Sc<sub>2</sub>HfCu [P4/mmm], +1% uniaxial strain along [001]
functional: LAK
D(E) averaged from about 0.2 eV below to about 0.2 eV above E<sub>F</sub>: 0.988 states/eV per atom
⟨v<sub>F</sub>⟩: 2.908 10⁵ m/s

Ag<sub>5</sub>InF<sub>8</sub> [I-4]
functional: r2SCAN meta-GGA
conduction-band effective mass: 0.42 mₑ

RbBC [P6<sub>3</sub>/mmc]
functional: HSE06 hybrid DFT
calculated band-gap energy: 0.65 eV

RuRhGa<sub>2</sub> [P4/mmm]
functional: DFT (PBEsol)
V/N: 13.3 Å³ per atom

Rb2PbCd2Se4 [C2/m]
functional: DFT (PBEsol)
remark: without LO-TO splitting
maximum zone-center phonon frequency (no LO-TO splitting): 199 1/cm

Rb<sub>2</sub>AuBr [Fm-3m], on the lattice of Cs2AuBr
functional: PET-MAD-S 1.6 (machine-learned potential)
remark: without LO-TO splitting
maximum zone-center phonon frequency (no LO-TO splitting): 62 1/cm

MgYAu<sub>2</sub>Cd<sub>2</sub> [P-3m1], +1% biaxial strain in the (0001) plane
functional: HSE06 hybrid DFT
V/N: 21.7 Å³ per atom

ordered HfTe<sub>0.75</sub>Se<sub>0.25</sub> [I4mm]
functional: r2SCAN+D3(BJ)
D(E) averaged from about 0.4 eV below to about 0.4 eV above E<sub>F</sub>: 0.580 states/eV per atom
highest zone-center phonon frequency of the computed cell: 179.9 1/cm
mixing energy relative to HfTe and HfSe in the P4/nmm structure: 14.27 meV per atom

Cs<sub>2</sub>LiAlCl<sub>6</sub> [Fm-3m]
functional: r2SCAN meta-GGA
calculated smallest direct gap: 4.766 eV

CsNaO [P4/nmm]
functional: TM
remark: doubtful: it relaxed to a cell whose proportions differ from the given one's by over 8%
hole eff. mass (directional harmonic avg.): 1.492 mₑ

CaInGeH [P3m1]
functional: r2SCAN meta-GGA
density: 4.663 g cm⁻³
average nearest-neighbor distance: 2.245 Å
lattice parameter along the a axis: 4.336 Å
unit-cell parameter c: 4.998 Å
In-site bond distance averaged over the first neighbor shell: 1.902 Å

Ge5SiN8 [F-43m]
functional: rSCAN
calculated smallest direct gap: 2.504 eV